{"compound": "O interstitial near the amorphous ZrO2/amorphous Al2O3 interface", "system": "4.9 Å from interface 1 in a-Al2O3, coordinated by 2 Al and 1 O in the +2 charge state and by 4 Al in the -2 charge state", "method": "HISS", "remark": "one site in one model; a metastable level in HSE06; includes a wider rearrangement of the stack; not converged with the cell's size; the same calculation in HSE06 missed its lab check", "transition level above valence band of amorphous ZrO2 (0/-1) [eV]": 2.87, "transition level above valence band of amorphous ZrO2 (-1/-2) [eV]": 2.10}
{"compound": "defect complex of an oxygen vacancy and an added nitrogen atom near the a-ZrO2/a-SiO2 heterointerface", "system": "distance from interface 1 into the amorphous ZrO2: 0.3 Å", "method": "TASK", "remark": "one site in one model; a metastable level in HSE06; the defect moves or rebonds away from this site; includes a wider rearrangement of the stack; the same calculation in HSE06 missed its lab check", "transition level above valence band of amorphous ZrO2 (+3/+2) [eV]": 1.06}